Simulation summary

formula & system & method & remark & log10 of the reactive uptake coefficient at 300 °C, excluding site blocking by the layer \\
\hline
elementary step HCOOH* → COOH* + H* on the Ru(0001) surface precovered by 1.3 chd nm⁻² & 1.59 nm² cell, chd: 1,3-cyclohexadiene & harmonic transition-state theory on rev-vdW-DF2 & this method missed its lab check on clean surfaces' barriers; the search may have missed a lower arrangement of the layer; any barrier to entering the layer is left out & 0.0 \\
loss of H from Ir(acac)(CO)2* to give Ir(CH3C(O)CC(CH3)O)(CO)2* and H* on Ir(211) precovered by O at 7.7 per nm² & 1.82 nm² cell, acac: acetylacetonate & harmonic transition-state theory on RPBE//rev-vdW-DF2 & may be too fast, as any rise to the separated fragments isn't counted & -30.7 \\